Simulation summary

Formula	Space group	System	Method	Remark	Computed minimum direct band gap [eV]
Cl7 In1 Se1	P1	at 4 GPa	HSE06+D3	-	4.179
Hf1 O6 Sr1 Te1	P312	-	GW (G0W0@LDA)	-	5.298
Hg1 Te6 Zn5	P1	-	PBEsol	doubtful: the gap is so narrow that the bands may be crossed or inverted	0.167
C6H8N3O5Re	P-1	at 2 GPa	DD-r²SCANH	-	5.626